r2SCAN predicts that GaCaBa (#129) has a bulk resistivity times mean free path along the axis where the product is largest of 40.5 ×10⁻¹⁶ Ω m² and a current spin polarization of -76 %. r2SCAN gives Zn2RhSr3 (#62) a bulk resistivity times mean free path along the axis where the product is largest of 60.9 ×10⁻¹⁶ Ω m². r2SCAN predicts that GaCuLa2 (#123) has a bulk resistivity times mean free path along the axis where the product is largest of 18.7 ×10⁻¹⁶ Ω m² and a current spin polarization of -8 %. r²SCAN+rVV10 predicts that GaLa4NTe (#63) has a bulk resistivity times mean free path along the axis where the product is largest of 49.5 ×10⁻¹⁶ Ω m² and a current spin polarization of -10 %. r2SCAN gives Ir (#166) a bulk resistivity times mean free path along the axis where the product is largest of 6.19 ×10⁻¹⁶ Ω m². r2SCAN gives Rh3MnLa2Ge4 (#115) a bulk resistivity times mean free path along the axis where the product is largest of 66.9 ×10⁻¹⁶ Ω m². r2SCAN predicts that Ni6IrZn5 (Immm) has a bulk resistivity times mean free path along the axis where the product is largest of 18.1 ×10⁻¹⁶ Ω m². r2SCAN predicts that Al2CuMo (#65) has a bulk resistivity times mean free path along the axis where the product is largest of 12.7 ×10⁻¹⁶ Ω m².